(010) TiIrSi$_{2}$ surface (space group No. 11), 4.0 Å thick film / PBEsol / E$_{surf}$: 1.67 J m-2
Rb$_{2}$SnF$_{6}$ (rubidium hexafluorostannate(IV)) (space group No. 164), (10$\bar{1}$0)-oriented surface, 10.7 Å thick film / CHGNet 0.3.0+D3(BJ) (machine-learned potential) / E$_{surf}$: 0.27 J m-2
(001) cubic V$_{4}$GaS$_{8}$ surface, 9.6 Å thick film / SevenNet-l3i5 (machine-learned potential) / E$_{surf}$: 0.28 J m-2
GaP (gallium monophosphide), (110)-oriented surface, 17.3 Å thick film / MS2 (remark: doubtful: it includes the strain energy of another functional's geometry) / E$_{surf}$: 0.89 J m-2 [experimental value: surface energy 1.9 J/m² (zinc-blende, (110) face)]